GGA-PBEsol run on F diffusion along the coincidence interface of Rh(111) with N-terminated WC-type TaN(0001), 16:13 surface unit cells, twist angle 13.9°, in-plane strain in TaN of 1.5% and 1.5% (remark: the same calculation in r2SCAN missed its lab check; an idealized interface; some host atoms leave their sites in the lowest form; the defect probably lies lower away from the interface) finished: migration barrier of the interstitial F (along [-101]) = 0.94 eV, migration barrier of the interstitial F (along [1-21]) = 0.94 eV
GGA-PBEsol run on F diffusion along the coincidence interface of Ir(111) with Ti-terminated TiN(111), matched at 16:13 surface cells, rotated by 13.9°, TiN strained by 0.8% and 0.8% (remark: the same calculation in r2SCAN missed its lab check; an idealized interface) finished: migration barrier of the interstitial F (along [-101]) = 2.10 eV, migration barrier of the interstitial F (along [1-21]) = 2.10 eV